Calculated properties

## Y6As3TeS2 (space group C2/m)
r2SCAN results
states at Fermi level with spin-orbit coupling: 0.33 per eV per atom

## TlGa3I4 (space group Cmmm, no. 65)
r2SCAN+rVV10 results
electrons per atom (filled shells, I 5p): 5.1
band centre from the valence band top (filled shells, I 5p): -2.66 eV

## AgAsO2 (space group C2)
r2SCAN results
energy above hull: 53 meV/atom
cohesive energy: 3.74 eV/atom
density: 5.35 g/cm³

## TbYbS3 (space group Cmcm, no. 63)
r2SCAN shifted to the HSE06 gap results
refractive index at long wavelengths: 2.94
electronic permittivity: 8.67
refractive index at 589 nm: 1.76
birefringence at long wavelengths: 0.203
birefringence at 589 nm: 0.969
onset of direct absorption at 1 per μm: 1.70 eV